Simulation summary

## triclinic C10H10HgI2N4 (space group P-1)
r2SCAN+rVV10 results
conduction-band effective mass: 4.90 m_e

## Cr2(PO4)Br (space group P21/c)
r2SCAN+U results
conduction-band effective mass: 33.00 m_e

## triclinic C20H14ClN (space group P-1)
r2SCAN+rVV10 results
conduction-band effective mass: 9.90 m_e

## tetragonal K2AuH5 (space group I4mm)
DFT-r2SCAN results
conduction-band effective mass: 0.75 m_e

## tetragonal CdSb2 (space group P43212)
r2SCAN+rVV10 results
conduction-band effective mass: 0.13 m_e

## monoclinic Li4GaIrO6 (space group C2)
DFT-r2SCAN results
conduction-band effective mass: 1.70 m_e

## orthorhombic Rb2KGaBi2 (space group Ibam)
r2SCAN+rVV10 results
conduction-band effective mass: 0.10 m_e

## hexagonal Ba4Ge3S9Cl2 (space group P63)
r2SCAN+rVV10 results
conduction-band effective mass: 0.90 m_e

## tetragonal SrLa2ZnO5 (space group I4/mcm)
DFT-r2SCAN results
conduction-band effective mass: 0.95 m_e

## triclinic C10H22Cl2CuN2O8S2 (space group P-1)
r2SCAN+rVV10 results
conduction-band effective mass: 17.00 m_e

## trigonal PrYCu2O4 (space group P-3m1)
DFT-r2SCAN results
conduction-band effective mass: 0.76 m_e

## triclinic Na2AgCdBr6 (space group P1)
r2SCAN+rVV10 results
conduction-band effective mass: 7.90 m_e